{"compound": "TaW2Mo", "space_group": "Pm, no. 6", "method": "optB86b-vdW", "E_form [eV atom⁻¹]": -0.08}
{"compound": "TiCu2Ga", "space_group": "P4/mmm, no. 123", "method": "DFT-r2SCAN", "E_form [eV atom⁻¹]": -0.17}
{"compound": "CdSn4S5", "space_group": "R-3m, no. 166", "method": "MACE-MPA-0 (machine-learned potential)", "E_form [eV atom⁻¹]": -0.42}
{"compound": "BiSb3Se6", "space_group": "Pmn21, no. 31", "method": "r2SCAN+D3(BJ)", "E_form [eV atom⁻¹]": -0.32}